Calculated properties

When C7H5NO5 [P-1] (+1.5% biaxial strain in the (001) plane) is calculated with rVV10, the computed smallest direct gap is 2.378 eV.
We ran HSE06 on Al7P2AsSb4 [R3m] and found that its computed smallest direct gap is 1.006 eV.
We ran HSE06 on Pb2HgZn2Te5 [R3m] and found that its computed smallest direct gap is 1.335 eV.
When C18H8N4O2 [P2_1/c] (at 2 GPa) is calculated with DSH, the computed smallest direct gap is 2.710 eV.
When Ag2SnSSe2 [Cmc2_1] (+2.25% shear strain between [010] and [100]) is calculated with r2SCAN, the computed smallest direct gap is 0.298 eV.
When GaAlPAs [Pmm2] is calculated with LDA (VWN), the computed smallest direct gap is 1.281 eV.
We ran HSE06 on a freestanding sheet of USbAsO6 and found that its computed smallest direct gap is 3.799 eV.
We ran DD-r2SCANH on LaSH [P-6m2] (at 3 GPa) and found that its computed smallest direct gap is 3.632 eV.
When MgHgZnS3 [Imm2] is calculated with DD-r2SCANH, the computed smallest direct gap is 2.603 eV.
We ran HSE06 on LiGaTe2 [I4/mcm] (on the lattice of InGaTe2) and found that its computed smallest direct gap is 1.150 eV. When unstrained LiGaTe2 (chalcopyrite, I-42d) is measured, the band gap is 2.41 eV (single crystal, 298 K).
When CuAu-ordered CuInS2 (+1.6% biaxial strain in the (001) plane, other dimensions held) is calculated with r2SCAN, the computed smallest direct gap is 0.244 eV. As measured, unstrained CuInS2 (chalcopyrite, I-42d) has a band gap of 1.5 eV (298 K).
When Au2ZnSiS4 [Pc] is calculated with N12, the computed smallest direct gap is 2.336 eV.